| Crystal | Space group | Case | Theory | Ideal shear strength [GPa] | γ at τ_max [%] |
|---|---|---|---|---|---|
| Cr2GaC MAX phase | P63/mmc | plane: (0 0 1), along: 1 0 0 | PBEsol | 9.74 | 10 |